DFT results

Formula & Symmetry & System & Functional & Remark & Result \\
\hline
intermetallic ScZrPd$_{6}$ & P4/mmm, No. 123 & Ti incorporated on the Zr sublattice, 1 in 4 & DFT (LDA) & doubtful: it includes the strain energy of another functional's geometry & substitution energy 0.87 eV \\
K2OsBr6 & C2/m & (001) surface, 11.9 Å film & DFT-PBEsol & - & surface energy 0.07 J/m² \\
Hf$_{3}$Se$_{4}$Te$_{2}$ & C2/m, No. 12 & two-dimensional crystal, 1 layer & r²SCAN+D3(BJ) & - & electron affinity 4.82 eV \\
TiSnPt$_{2}$Se$_{8}$ (titanium tin platinum selenide) & Cm, No. 8 & two-dimensional crystal, 3 layers & mBEEF & - & calculated smallest direct gap 0.767 eV \\
chalcopyrite CdGeP$_{2}$ & - & As incorporated on the P sublattice, 1 in 16 & DFT-PBEsol & - & substitution energy 0.13 eV \\
LaGeI & P-3m1 & sheet, 2 layers & HSE06+D3(BJ) & doubtful & work function 4.18 eV \\
intermetallic TiRhCu$_{4}$ & F$\bar{4}$3m, No. 216 & Nb incorporated on the Ti sublattice, 1 in 4 & r²SCAN+SOC & - & substitution energy 0.23 eV \\
intermetallic LaY$_{14}$Zr & P4/mmm, No. 123 & - & hybrid DFT (HSE06) & - & density of states within about 0.4 eV of the Fermi level 1.351 states/eV per atom \\
Sr$_{2}$CrTaO$_{6}$ (strontium chromium tantalum oxide) & I4/m, No. 87 & neutral Sr vacancy, 30-atom cell & DFT (r2SCAN) & not the ground state; doubtful: the run may have ended in a false, metastable or unconverged electronic or spin state & largest spin moment on one atom 2.180 μB \\
intermetallic HfIr$_{6}$Ga$_{5}$ & Immm, No. 71 & neutral Ir on the Ga site (next to 4 Ga, 2 Hf and 8 Ir), 24-atom cell, from the pure elements & DFT-PBEsol & - & formation energy 2.46 eV \\
COTi$_{2}$ & - & (110) slab, about 8 Å thick, with Ni for the outermost Ti & hybrid DFT (HSE06) & - & work function 5.40 eV \\
Rb$_{2}$PdP$_{2}$ (rubidium palladium phosphide) & Cmcm, No. 63 & neutral interstitial P, 30-atom cell, from the pure elements & LAK & doubtful: it includes the strain energy of another functional's geometry & formation energy 0.42 eV \\
Sr5CaAs4P2 & Amm2 & - & DFT-PBEsol & - & volume 28.4 Å³ per atom \\
Ni3InN & Pm-3m & - & DFT-PBEsol & - & density of states within about 0.4 eV of the Fermi level 0.453 states/eV per atom \\
In3Ga4As7 & P1 & neutral Ga-on-In antisite (site 1 of 3), 28-atom cell, from the pure elements & optB86b-vdW & doubtful: it includes the strain energy of another functional's geometry & formation energy -0.35 eV \\
V7Zn & R-3m & - & vdW-DF3-opt2 & - & density of states within about 0.4 eV of the Fermi level 1.213 states/eV per atom \\